First-principles data

At the r2SCAN+rVV10 level, Fm-3m Ag(110) on Pnma GdScO3(001) (remark: this method failed a lab check: work of separation) shows a work of separation of 1.05 J/m². According to r2SCAN+rVV10, Ge2Sb2Te5 (0001) with a GdNbO4 (010) overlayer has a work of separation of 0.335 J/m², a shortest distance across of 3.18 Å and an interface dipole of 0.108 eV. At the r2SCAN+rVV10 level, P21/m Bi2In4S9(001) on P-43m Cu3VSe4(110) shows a work of separation of 0.665 J/m², a shortest distance across of 2.16 Å and an interface dipole of 0.204 eV. At the r2SCAN+rVV10 level, GeS (100) with a Hf3Ge2 (100) overlayer, lattice match 3 (remark: this method failed a lab check: work of separation) shows a work of separation of 2.26 J/m².